Q: What does r²SCAN give for MoSI [F-43m] (absolute temperature 300 K)?
A: The frequency below which heat is carried in 100 nm grains (50%) is 54 cm-1 and the frequency below which heat is carried in 100 nm grains (90%) is 92 cm-1.